Calculated properties

| Formula | Symmetry | Theory | Result |
|---|---|---|---|
| A-site-ordered spinel Cr4InCuS8 | - | DFT-r2SCAN | net magnetisation per magnetic atom with non-collinear spins allowed 0.00 Bohr magnetons |
| Sr2FeO3F | P4/nmm | DFT-r2SCAN | net magnetisation per magnetic atom with non-collinear spins allowed 0.00 Bohr magnetons |
| tetragonal spinel V2MnO4 | I4_1/amd | DFT-r2SCAN | net magnetisation per magnetic atom with non-collinear spins allowed 0.33 Bohr magnetons; net magnetization after relaxing the spin orientations 0.15 T |